{"formula": "Zr₃TiSnAl₃", "sg": "Pm", "xc": "PET-OMat-S (machine-learned potential)", "energy of formation [eV/atom]": -0.40}
{"formula": "Ba₂ZrTiO₆", "sg": "P4mm", "case": "-3.6% (001) biaxial strain", "xc": "DFT-PBE", "remark": "doubtful", "hole mass (harmonic mean over directions) [m_e]": 1.562}
{"formula": "Cd2F3Cl", "sg": "R3m", "case": "at 2 GPa", "xc": "PBE+D3(BJ)", "theoretical smallest direct gap [eV]": 2.716}
{"formula": "Ti₄MgZnS₈", "sg": "F4̄3m", "xc": "DFT-PBEsol", "energy of formation [eV/atom]": -1.32}